Computed values

| Crystal | Symmetry | System | Method | Minimum Re–Re nearest-neighbor distance [Å] | Shortest Re–Ta distance [Å] | Minimum Ta–Ta nearest-neighbor distance [Å] |
|---|---|---|---|---|---|---|
| cubic Ta | Im-3m, cubic | randomly distributed substitutional Re on Ta sites, defect-to-lattice-site ratio 3.0:100 | PBEsol | 2.80 | 2.75 | 2.79 |